Computed values

Crystal	System	Functional	Remark	Transition level ε(3+/2+) measured from the VBM [eV]	Transition level ε(3+/2+) measured down from the CBM [eV]
bixbyite In₂O₃	vacancy–nitrogen complex (V_In–N_O), In site in a shell of 6 O, mean radius 2.19 Å, charge states +3 and +2 with net moments of 1 μB and 0 μB respectively	HISS	it has rearranged away from the named sites; one charge is never the lowest (negative U); the same atoms are lower as another defect; the host itself traps this carrier about as well; this method missed its lab check	0.80	2.74